DFT results

scandium niobate (C2/c), keeping the LuNbO4 lattice
functional: DFT (r2SCAN)
lowest ω_opt(Γ) (< 0 if imaginary): 107.9 1/cm
direction-averaged optical dielectric constant: 5.061
directionally averaged long-wavelength refractive index: 2.250

Ag2B (P-3m1)
functional: hybrid DFT (HSE06)
average volume per atom: 14.3 Å^3/atom

Y2In2GaN5 (R-3m)
functional: TASK
hole eff. mass (directional harmonic avg.): 0.683 m0

Ba2FeSbO6 (Fm-3m)
functional: r2SCAN-L
remark: not the ground state
maximum local spin moment: 3.966 μB

GaAlInB2N5 (Cm), -1.6% biaxial strain in the (001) plane
functional: DFT (PBEsol)
ΔE vs. the undeformed cell: 6.361 meV atom⁻¹
average of the two in-plane principal stresses (tension taken as positive): -6.933 GPa

MgCd2SeTe2 (P3m1)
functional: DFT (PBEsol)
incompressibility: 42 GPa

Cs2KTlF4 (Cm)
functional: DD-r2SCANH
computed band gap: 7.21 eV

Cs5HBrF3 (Cm)
functional: r2SCAN+D3(BJ)-ATM+SOC
remark: doubtful: it includes the strain energy of another functional's geometry
formation energy referenced to the C2/m phases of Cs5HF4 and Cs5HBr4: 33.24 meV atom⁻¹

Ca2AuN (R3m)
functional: PET-OMAD-S (machine-learned potential)
remark: without LO-TO splitting
top zone-centre optical mode: 401 1/cm

TiOs2Sn (Fm-3m)
functional: DFT (LDA)
lowest ω_opt(Γ) (< 0 if imaginary): 177.3 1/cm

Zr3HfN4 (Pmm2)
functional: hybrid DFT (HSE06)
remark: doubtful: it includes the strain energy of another functional's geometry
E_f: -1.80 eV per atom

Mo6CoCu (Pm-3)
functional: MACE-MPA-0 (machine-learned potential)
remark: without LO-TO splitting
top zone-centre optical mode: 223 1/cm

Pd3Pt5B4 (Cm)
functional: MACE-MPA-0 (machine-learned potential)
remark: doubtful: it relaxed to a cell whose proportions differ from the given one's by over 8%
E_f: -0.28 eV per atom

BeZn3S4 (P-43m), +0.8% uniaxial strain along [001]
functional: DFT (LDA)
ΔE vs. the undeformed cell: 0.264 meV atom⁻¹
σ (uniaxial, tension positive): 0.611 GPa

PtBr2 (P21/c)
functional: hybrid DFT (HSE06)
computed band gap: 2.65 eV

Hf2Cu2Si2AsP (P4mm)
functional: DFT (LDA)
DOS within ~0.2 eV of E_F: 0.176 states/eV per atom